compound	symmetry	theory	result
BaB<sub>2</sub>S<sub>3</sub>O<sub>13</sub>	Pnma	DFT-HSE06	computed E<sub>g</sub>^dir 8.55 eV; computed band gap with SOC 8.48 eV
CsRbAs	Pmma	DFT-HSE06	computed E<sub>g</sub>^dir 0.21 eV
lithium chromate(V)	Pc	DFT-HSE06	computed E<sub>g</sub>^dir 2.52 eV
Zn<sub>3</sub>Al<sub>2</sub>S<sub>6</sub>	R3	DFT-HSE06	computed E<sub>g</sub>^dir 3.77 eV; computed band gap with SOC 3.77 eV